formula; symmetry; method; formation energy from the elements [eV per atom]
Sc₂NiB₂; Immm, no. 71; r²SCAN; -0.5
Rb2CuTaS4; C2; r2SCAN+rVV10; -1.3